First-principles data

Crystal	Space group	Theory	Result
Co3Ge	Pm-3m	DFT-r2SCAN	ρ_calc 8.940 g cm⁻³; average nearest-neighbor distance ⟨dNN⟩ 2.540 angstrom; length of lattice vector a 3.592 angstrom; avg. NN distance at the Co site (12 neighbors) 2.540 angstrom
Mo₂HgMgN₄	P-3m1	DFT-r2SCAN	ρ_calc 8.353 g cm⁻³; average nearest-neighbor distance ⟨dNN⟩ 2.189 angstrom; length of lattice vector a 2.918 angstrom; cell length c 12.75 angstrom; avg. NN distance at the Hg site (6 neighbors) 2.918 angstrom